{"compound": "Hf₃TaRu₂", "space_group": "P4/mmm", "method": "HSE06", "DOS near EF (about ±0.4 eV) [states/eV per atom]": 0.494}